compound  system  method  result
calcium-doped HfO2 in the polar Pca2_1 phase, Ca on 3.12% of cation sites with compensating V_O on 1.56% of O sites  (001) film at -1% biaxial strain, one quasi-random Hf31CaO63 cell  r²SCAN+rVV10  average transverse effective charge Z*_T of Ca 2.56 e; average transverse effective charge Z*_T of Hf 5.17 e; average transverse effective charge Z*_T of O -2.59 e
monoclinic Hf0.5Zr0.5O2, space group P21/c, doped with calcium (3.12% of cation sites) and containing 1.56% compensating oxygen vacancies  stress-free, one quasi-random Zr16Hf15CaO63 cell  r²SCAN+rVV10  average transverse effective charge Z*_T of Ca 2.54 e; average transverse effective charge Z*_T of Hf 5.15 e; average transverse effective charge Z*_T of Zr 5.23 e; average transverse effective charge Z*_T of O -2.59 e
calcium-doped Hf0.5Zr0.5O2 in the polar Pca2_1 phase, Ca on 3.12% of cation sites with compensating V_O on 1.56% of O sites  (001) film at 0% biaxial strain, one quasi-random Zr16Hf15CaO63 cell  r²SCAN+rVV10  average transverse effective charge Z*_T of Ca 2.54 e; average transverse effective charge Z*_T of Hf 5.22 e; average transverse effective charge Z*_T of Zr 5.30 e; average transverse effective charge Z*_T of O -2.63 e
calcium-doped HfO2 in the polar Pca2_1 phase, Ca on 6.25% of cation sites with compensating V_O on 3.12% of O sites  (111) film at +2% biaxial strain, one quasi-random Hf30Ca2O62 cell  r²SCAN+rVV10  average transverse effective charge Z*_T of Ca 2.53 e; average transverse effective charge Z*_T of Hf 5.14 e; average transverse effective charge Z*_T of O -2.57 e